Simulation summary

| formula | symmetry | case | functional | remark | result |
|---|---|---|---|---|---|
| VCrB₃ | Cmcm, no. 63 | - | DFT (r2SCAN) | - | largest spin moment within a sphere 1.13 μB |
| Nd₂USe₅ | Pnma, no. 62 | - | hybrid DFT (HSE06) | 4f levels left out | theoretical band gap 1.43 eV |
| Ge₂SiSe₆ | C2/c, no. 15 | - | r²SCAN+rVV10 | - | mean Bader basin volume (Ge) 15.7 Å³; mean Bader basin volume (Si) 8.8 Å³; mean Bader basin volume (Se) 33.3 Å³ |
| KYCl₄ | P2/c, no. 13 | - | r²SCAN+rVV10 shifted to the HSE06 gap | - | refractive index at long wavelengths 1.67; electronic permittivity 2.80; refractive index at 589 nm 1.70; birefringence at long wavelengths 0.040; birefringence at 589 nm 0.044; Abbe number 41 |
| KBi | P2₁/c, no. 14 | - | r²SCAN+rVV10 shifted to the HSE06 gap | - | refractive index at 589 nm (at 27° from a) 2.90; refractive index at 589 nm (at 51° from c) 3.54; refractive index at 589 nm (along b) 3.87 |
| BaTiPdAs2 | I-4m2 | - | DFT (r2SCAN) | - | field gradient Vzz (Ba) -5.92 ×10²¹ V/m²; field gradient's asymmetry (Ba) 0.00; quadrupole coupling size (Ba) 33.8 MHz; highest NQR line (Ba) 16.9 MHz; field gradient Vzz (Ti) 3.27 ×10²¹ V/m²; field gradient's asymmetry (Ti) 0.00 |
| La₈CoAu₂ | C2/m, no. 12 | - | DFT (r2SCAN) | - | resistivity times mean free path along worst axis 33.4 ×10⁻¹⁶ Ω m²; spin polarisation of current 14 % |
| La₂CoCrO₆ | P2₁/c, no. 14 | - | r²SCAN+U shifted to the HSE06 gap | - | refractive index at long wavelengths 2.29; electronic permittivity 5.23; refractive index at 589 nm 2.38; birefringence at long wavelengths 0.026; birefringence at 589 nm 0.030; Abbe number 17 |
| La₂CuGaSe₅ | Cmc2₁, no. 36 | - | r²SCAN+rVV10 shifted to the HSE06 gap | - | refractive index at long wavelengths 2.89; electronic permittivity 8.34; refractive index at 589 nm 3.25; birefringence at long wavelengths 0.080; birefringence at 589 nm 0.176; onset of direct absorption at 1 per μm 1.71 eV |
| Ag₂AuSnS₄ | I4̄2m, no. 121 | - | DFT (r2SCAN) | - | mean Bader charge (Ag) 0.47 e; mean Bader charge (Au) 0.27 e; mean Bader charge (Sn) 1.54 e; mean Bader charge (S) -0.68 e |
| LiAl(NH2)4 | P21/c | - | hybrid DFT (HSE06) | - | theoretical band gap 5.01 eV |
| C₆H₆N₂O₃ | P1̄, no. 2 | - | r²SCAN+rVV10 | - | nearest neighbours (H–N) 1.03 Å; nearest neighbours (C–H) 1.08 Å; nearest neighbours (C–O) 1.21 Å; nearest neighbours (C–C) 1.33 Å; nearest neighbours (C–N) 1.37 Å |
| ScZrFe₄ | F4̄3m, no. 216 | - | DFT (r2SCAN) | - | interband ε2 (0.5 eV) 37; interband ε2 (0.75 eV) 48; interband ε2 (1 eV) 57; interband ε2 (1.25 eV) 31; interband ε2 (1.5 eV) 30; interband ε2 (2 eV) 28 |
| Sc6In2ON | Fm-3m | - | DFT (r2SCAN) | - | states at the Fermi level 0.57 per eV per atom |
| Cr₃Am(BO₃)₄ | C2, no. 5 | - | r²SCAN+U | - | hole mass (at 14° from [10−1]) 9.1 m_e; hole mass (along b) 11 m_e; hole mass (at 2° from [101]) 27 m_e |
| CsCeZn2Br8 | R-3 | - | r²SCAN+U shifted to the HSE06 gap | - | refractive index at long wavelengths 1.74; electronic permittivity 3.03; refractive index at 589 nm 1.77; birefringence at long wavelengths 0.013; birefringence at 589 nm 0.015; Abbe number 40 |
| Sc₂HfAl₃ | Imma, no. 74 | - | DFT (r2SCAN) | - | nearest neighbours (Hf–Al) 2.95 Å; nearest neighbours (Sc–Al) 2.98 Å |
| InCrSbO6 | P42nm | 121Sb Mössbauer spectrum | DFT (r2SCAN) | - | isomer shift against InSb (Sb) 7.95 mm/s; quadrupole coupling (Sb) -2.12 mm/s; field gradient Vzz (Sb) 4.84 ×10²¹ V/m²; field gradient's asymmetry (Sb) 0.21 |
| Ca₃In₂P₄ | C2/c, no. 15 | - | DFT (r2SCAN) | - | distance to the next valence band 0.30 eV |
| Rb(NH₃)₂Cl | Ibam, no. 72 | - | r²SCAN+rVV10 | - | energy above hull 15 meV/atom; cohesive energy 3.31 eV/atom; density 2.18 g/cm³ |
| TaMo₅ | P4/mmm, no. 123 | - | DFT (r2SCAN) | - | mean Bader charge (Ta) 0.60 e; mean Bader charge (Mo) -0.12 e |
| C₃H₅KN₂O₅ | Pnnm, no. 58 | - | r²SCAN+rVV10 | - | mean Bader charge (K) 0.89 e; mean Bader charge (C) 1.78 e; mean Bader charge (O) -1.27 e; mean Bader charge (N) -1.33 e; mean Bader charge (H) 0.56 e |
| Sr₂GaSnP | P2₁/m, no. 11 | - | r²SCAN+rVV10 | - | elastic constant (C44) 26.6 GPa; elastic constant (C55) 18.0 GPa; elastic constant (C66) 23.0 GPa; elastic constant (C15) 8.0 GPa; elastic constant (C25) -1.2 GPa; elastic constant (C35) 3.7 GPa |
| Rb₂PaOs₃O₁₂ | C2, no. 5 | - | hybrid DFT (HSE06) | - | theoretical band gap 0.63 eV |
| Ba2UNpS6 | P21/c | - | hybrid DFT (HSE06) | - | theoretical least direct gap 1.12 eV |
| K2SrSnTe4 | I-42m | - | r²SCAN+rVV10 | - | nearest neighbours (Sn–Te) 2.78 Å; nearest neighbours (Sr–Te) 3.27 Å; nearest neighbours (K–Te) 3.48 Å |
| HfCl3 | P63/mcm | - | r²SCAN+rVV10 | - | daylight through a 10 nm film 98 %; width of hyperbolic range 2.21 eV; mean interband ε2 from 800 to 2500 nm 0.20 |
| Mg₆RhIr | Pmm2, no. 25 | - | DFT (r2SCAN) | - | plasma frequency 4.81 eV; rms Fermi velocity 6.22 ×10⁵ m/s; resistivity times mean free path 14.1 ×10⁻¹⁶ Ω m²; lowest plasma frequency 4.37 eV; highest plasma frequency 5.54 eV; resistivity times mean free path along best axis 10.7 ×10⁻¹⁶ Ω m² |
| RhTeS | P2₁3, no. 198 | - | DFT (r2SCAN) | - | theoretical band gap 0.00 eV |
| CaPtAu₂ | P4/mmm, no. 123 | - | DFT (r2SCAN) | - | states at Fermi level with spin-orbit coupling 0.16 per eV per atom |
| Pd₈Sn₂P | C2/m, no. 12 | - | DFT (r2SCAN) | - | states at the Fermi level 0.33 per eV per atom |
| BaScIO₆ | P312, no. 149 | - | DFT (r2SCAN) | - | electrons per atom (filled shells, Ba 5p) 5.9; band centre from the valence band top (filled shells, Ba 5p) -9.83 eV; electrons per atom (filled shells, Sc 3d) 1.2; band centre from the valence band top (filled shells, Sc 3d) -2.17 eV; electrons per atom (filled shells, I 5p) 1.4; band centre from the valence band top (filled shells, I 5p) -5.51 eV |